Simulation summary

compound; symmetry; method; formation energy [eV/atom]; observed
rhombohedral Ti3V3Pt2; R32; r2SCAN; -0.61; -
orthorhombic Sr3Ga4; Cmcm; r2SCAN; -0.42; -
Ba2Mg5Zn4; C2/m; r2SCAN; -0.11; -
tetragonal MgF2; I41/amd; r2SCAN; -3.79; MgF2 (P42/mnm): formation enthalpy -1124.2 kJ/mol (298 K)